Calculated properties

At the DFT-PBEsol level, tetragonal HfAl (P4/mmm) shows an atomic volume of 18.5 Å^3/atom. According to PBE+U, rhombohedral SrSb₂Cr₂O₈ (R-3) has an atomic volume of 13.9 Å^3/atom. According to r2SCAN+rVV10, Hf2SeTe3 (Pm) (remark: doubtful) has a mean density of states in a window of roughly ±0.2 eV centred on EF of 0.074 states/eV per atom. According to DFT-PBE, orthorhombic In₃PAs₂ (Imm2) has an a-axis length of 4.320 Å, a cell length b of 12.96 Å, a unit-cell parameter c of 6.109 Å, a calculated density of 5.100 g/cm^3 and a mean nearest-neighbour distance of 2.617 Å.